Simulation summary

Formula  System  Method  Remark  Initial-state O 1s binding energy relative to the average for oxygen in the defect-free film [eV]  Initial-state contribution to the O 1s binding energy shift, referenced to the same atom with no defect present [eV]
amorphous InGaZnO4 with a low mass density of 5.53 g cm⁻³  O atom (bonded to 1 In and 2 Ga; 2.11 Å from the defect) at interstitial H (charge +1; as a hydroxyl; nearest metals In at 2.6 Å, In at 2.6 Å, Zn at 2.8 Å, Ga at 3.0 Å and Ga at 3.0 Å)  DFT-r2SCAN  not checked against measurements; a learned potential made the glass; without the cell's charged background, about 0.2 eV higher per unit of positive charge; with the core hole its sign may differ  0.22  0.30